Calculated properties

compound  symmetry  system  method  remark  result
bare Ag(111) substrate  -  ordered monolayer of the carboxylic acid C8H8O2 (R-COOH → RCOO* + ½ H2, R = benzyl)  optB88-vdW on rev-vdW-DF2 geometries  not checked against measurements; a small difference, which magnifies errors  reaction energy per added molecule (on going from 3.47 to 3.97 per nm², negative if favourable) -0.7 eV; reaction energy per added molecule (on going from 3.97 to 4.63 per nm², negative if favourable) -0.9 eV
thermal ALD of PtSi on Si-terminated PtSi(011) (axes b < a < c) from Pt(CH2CHCH2)2, then SiH2Cl2  -  doses: 10 Pa for 2 s then 100 Pa for 10 s, with 5 s purges  a mean-field microkinetic model on rev-vdW-DF2 (worse than guessing on published processes)  this model missed its lab check; growth from the precursor alone may be false; the model has no sink for the precursor's carbon, so any that stays limits growth; saturation is unsure, as dense layers rebuild the surface; no growth of PtSi, with solid C favoured; that may be false, as this functional puts deposition too far uphill  net Pt growth per cycle (300 °C) 0.010 atoms/nm²; net Si growth per cycle (300 °C) 0.00 atoms/nm²
oxygen vacancy in amorphous indium–tin oxide (In:Sn atomic ratio 5:1)  -  -  HSE  a learned potential made the glass; not checked against measurements; the RPA puts such levels lower in energy; some of its traps are shallow in r2SCAN, and may ionise in a larger cell; leaves out sites that trap nothing; at some sites another trap is over 1 eV lower  standard deviation over sites of the transition level (+2/0) 0.46 eV; standard deviation over sites of the transition level (+2/0, after any downhill hop at each charge) 0.39 eV; standard deviation over sites of the transition level (+2/0, with both charges kept at one site) 0.52 eV
RhF₆(ads) → RhF₅(ads) + F(ads) on Rh(111) at a F precoverage of 9.9 nm⁻²  -  supercell area of 1.01 nm²  harmonic transition-state theory on RPBE//rev-vdW-DF2  may be too fast, as any rise to the separated fragments isn't counted  log10 of the forward rate constant in s⁻¹ (200 °C) -2.5; log10 of the forward rate constant in s⁻¹ (300 °C) 0.2; log10 of the forward rate constant in s⁻¹ (400 °C) 2.1
In-Ga-O in the amorphous phase (In:Ga at. ratio 1:1)  -  H atom (neighbours In at 1.85 Å (which has 4 O), Ga at 2.07 Å (4 O); nearest O at 2.63 and 2.65 Å) at an O vacancy holding one H (charge +1; as H on metal; the missing O was bonded to 2 In and 2 Ga; nearest metals Ga at 2.1 Å, In at 2.2 Å, Ga at 2.4 Å, In at 2.9 Å and In at 3.4 Å)  LAK on r2SCAN geometries  such values missed their lab check, which had only other elements; a learned potential made the glass; the structure isn't a minimum in HSE06  quadrupole coupling C_Q of ²H 0.046 MHz; field-gradient asymmetry η 0.25
hydroxylated monoclinic ZrO2(-111), with 4.5 bridging OH per nm²  -  C atom (bonded to 3 H and C; one of 2 alike) of intact adsorbed acetone, coverage 0.75 per nm²  r2SCAN ΔSCF on r2SCAN+rVV10 geometries  not checked against measurements; a bond of the surface opens  core-level C 1s binding-energy shift (relative to C bonded to 3 H and C in gaseous acetone) -1.53 eV; initial-state part of the C 1s shift (relative to C bonded to 3 H and C in gaseous acetone) -0.26 eV; final-state (screening) part of the C 1s shift (relative to C bonded to 3 H and C in gaseous acetone) -1.27 eV
amorphous In-Ga-Zn oxide (In:Ga:Zn = 3:1:1)  -  O atom (of a hydroxyl; neighbours In at 2.18 Å (which has 6 O), In at 2.23 Å (5 O), In at 2.32 Å (5 O); H at 0.998 Å; 1.0 Å from the defect) at interstitial H (charge +1; as a hydroxyl; nearest metals In at 2.6 Å, Ga at 2.7 Å, In at 2.7 Å, In at 2.9 Å and In at 3.0 Å)  LAK with a full core hole on r2SCAN geometries  such values missed their lab check; a learned potential made the glass  shift of the onset of the O K-edge absorption (relative to the same atom without the defect) 2.12 eV; shift of the centroid of the O K-edge absorption (relative to the same atom without the defect) 0.95 eV
initially clean buckled-dimer Si(100)-p(2×2) with 13.5 F atoms added per nm²  -  one impact of a neutral 25 eV Kr atom, normal impact, in-plane distance from the aim point 0.72 Å for F (height 1.0 Å) and 1.81 Å for Si (depth 0.2 Å), sample at 0 K, depths referenced to the topmost host atom, negative outward  r2SCAN molecular dynamics  the total energy wasn't well conserved; one trajectory, not a mean  kinetic energy of the slab (at 1.3 fs) 0.00 eV; kinetic energy of the slab (at 9.8 fs) 0.00 eV; kinetic energy of the slab (at 18.5 fs) 0.07 eV; kinetic energy of the slab (at 27.7 fs) 2.09 eV; kinetic energy of the slab (at 29.8 fs) 3.23 eV; kinetic energy of the slab (at 40.2 fs) 10.41 eV
*CH₃C(O)CC(CH₃)O → *CH₃CCC(CH₃)O + *O on the Co/Si-terminated CoSi₂(110) facet  -  -  harmonic transition-state theory on rev-vdW-DF2  this method missed its lab check on barriers  log10 of the backward rate constant in s⁻¹ (300 °C, per site at unit coverages) -1.1
reaction W(C6H6)2* → W(cyclo[CCHCHCHCHCH])(C6H6)* + H* on W(110)  -  -  harmonic transition-state theory on r2SCAN+rVV10//rev-vdW-DF2  the same calculation in rev-vdW-DF2 missed its lab check on barriers; an adsorbate's ring lies on the surface, and has nearly left its metal  log10 of the backward rate constant in s⁻¹ (300 °C, per site at unit coverages) -36.1
amorphous oxide with a metal composition of In:Ga:Zn = 1:4:1  -  O atom (bonded to 1 In and 2 Ga at 1.91 to 2.12 Å), melt-quench model no. 8, without defects  LAK on r2SCAN geometries  such values missed their lab check; a learned potential made the glass  quadrupole coupling C_Q of ¹⁷O 3.42 MHz
monoclinic HfO₂  P2₁/c  F-Zr pair (F_O–Zr_Hf), defect charge -1, O site with CN = 3, host d(O–Hf) = 2.04–2.14 Å  r²SCAN  such values missed their lab check  initial-state O 1s binding-energy shift from the perfect crystal (one atom 3.3 Å from the defect's centre) -0.04 eV; initial-state O 1s binding-energy shift from the perfect crystal (one atom 3.5 Å from the defect's centre) 0.04 eV; initial-state O 1s binding-energy shift from the perfect crystal (one atom 4.7 Å from the defect's centre) -0.31 eV; initial-state O 1s binding-energy shift from the perfect crystal (one atom 5.2 Å from the defect's centre) -0.31 eV; initial-state O 1s binding-energy shift from the perfect crystal (one atom 6.2 Å from the defect's centre) -0.32 eV
amorphous oxide with a metal composition of In:Ga:Zn = 2:1:3  -  O atom (neighbours Zn at 1.93 Å (which has 4 O), Zn at 1.93 Å (4 O), Zn at 1.93 Å (4 O)), defect-free quenched configuration #2, spectral broadening 1 eV, measured ZnO peak used as the energy calibration standard  r2SCAN with half a core hole  not checked against measurements; a learned potential made the glass  peak cross-section of the O K-edge absorption (the only peak) 1.49 Mb
cubic BAs  -  diffusion of B-site Ge via B vacancies, path: the lowest for long-range travel, charge -2  HSE  not checked against measurements  migration barrier 3.91 eV; migration volume (positive if pressure raises the barrier) 2.4 Å³; slope of the migration barrier with tensile biaxial strain in the (001) plane (minimum over orientations) -111 meV/%; slope of the migration barrier with tensile biaxial strain in the (001) plane (maximum over orientations) 69 meV/%; slope of the migration barrier with tensile strain under uniaxial stress along [110] (minimum over orientations) -62 meV/%; slope of the migration barrier with tensile strain under uniaxial stress along [110] (maximum over orientations) 55 meV/%
Si₀.₅Ge₀.₅(100) surface with OH bound to the Si atom and H to the Ge atom of each dimer, on alternating sides of the row  -  Cl atom (in Cl3Ti; bonded to Ti; accepting an H bond from O; one of 3 alike) of the adsorbed product of the step O-H* + TiCl4 → O-TiCl3* + HCl, surface coverage 0.82 nm⁻²  r2SCAN on r2SCAN+rVV10 geometries  one random arrangement of the alloy; the product may have lower forms; less sure, as electrons probably drifted into a level that the hole pulls down  Bader charge of Cl (with the core hole, counting its charge) 0.08 e; adsorbate's gain of Bader electrons with the core hole (which overstates the charge transfer) 0.30
amorphous oxide with a metal composition of In:Ga:Zn = 1:3:2  -  O atom (bonded to 1 In and 2 Ga; 2.89 Å from the defect) at an O vacancy with one H 3.8 Å away (charge -1; as H on metal; the missing O was bonded to 3 Ga; the metals nearest to the vacant site are Ga at 1.4 Å, In at 2.1 Å, Zn at 2.4 Å, Ga at 3.3 Å and Ga at 3.4 Å)  r²SCAN  not checked against measurements; a learned potential made the glass; metals trap two of the electrons, and in HSE06 such forms are almost never as stable as charge +1; without the cell's charged background, about 0.2 eV higher per unit of positive charge; with the core hole its sign may differ  initial-state O 1s binding-energy shift (relative to its element's mean in the defect-free film) -0.05 eV; initial-state O 1s binding-energy shift (relative to the same atom without the defect) -0.29 eV